tetragonal CoNiSi₄ (cobalt nickel silicide) in I4₁/amd / DFT-LDA / electronic DOS in a window of about ±0.4 eV centered on the Fermi energy: 0.197 states/eV per atom
rock-salt scandium(III) nitride / revTPSS / electronic DOS in a window of about ±0.4 eV centered on the Fermi energy: 0.035 states/eV per atom
tetragonal intermetallic RuCoPtNi in P4mm, Cu replacing Co (CuCo), Cu doping level: 25% / DFT (PBEsol) (remark: doubtful) / electronic DOS in a window of about ±0.4 eV centered on the Fermi energy: 1.350 states/eV per atom / M_tot per cell: 2.03 μB / maximum local spin moment: 0.968 μB
rhombohedral Zr₂CN in R-3m / r²SCAN+rVV10 / electronic DOS in a window of about ±0.4 eV centered on the Fermi energy: 0.237 states/eV per atom